DFT results

[rev-vdW-DF2//r2SCAN+rVV10] clean Cu(111), reaction Al(iBu)3 → AlC8H18* + C4H8* + H* (in which further bonds part too; Al(iBu)3 = triisobutylaluminium), 1.48 nm² supercell (remark: r2SCAN+rVV10 missed its lab check on barriers; a lower path may exist): reaction barrier from the adsorbed state = 0.90 eV, E_TS relative to the separated reactants = -0.46 eV
[r2SCAN+rVV10] TiN(111) with a full monolayer of O at the next-layer N lattice sites and 1/3 ML H bonded to O, reaction Ru(PhEt)(Et-chd) → Ru(PhEt)* + Et-chd (with further changes of bonds; Ru(PhEt)(Et-chd) = (1-ethyl-1,4-cyclohexadiene)(ethylbenzene)ruthenium), 0.93 nm² supercell (remark: this method missed its lab check on barriers; crowded by its periodic images; from a constrained structure, not a true saddle): reaction barrier from the adsorbed state = 1.30 eV
[r2SCAN+rVV10] amorphous HfO2 with an OH density of 6.7 nm⁻², functionalized through Mo(cht)(CO)3 → Mo(cht)(CO)2* + CO, cht = cycloheptatriene, reaction Mo(cht)(CO)2* + H2 → MoH(cht)(CO)2* + H* (with that H on an atom that held the fragment, with further changes of bonds), 1.19 nm² supercell (remark: not checked against measurements; one patch of a glass that a learned potential made; other bonds change too; the precursor's own reaction is doubtful; the reference surface relaxed to a lower form; the saddle may be that of another motion; the surface rearranged as it relaxed): reaction barrier from the adsorbed state = 0.93 eV, E_TS relative to the separated reactants = 0.82 eV
[HSE06-D3(BJ)//r2SCAN+rVV10] Si0.5Ge0.5(100) carrying OH on the Si and H on the Ge of each dimer, alternately on either side of the row, reaction Ge-H* + RuO4 → Ge-(RuO4·H)*, 1.22 nm² supercell (remark: r2SCAN+rVV10 missed its lab check on barriers; a lower, reacted state exists; an electron probably moves on adsorption; its electronic state is in doubt; one random arrangement of the alloy): reaction barrier from the adsorbed state = 0.14 eV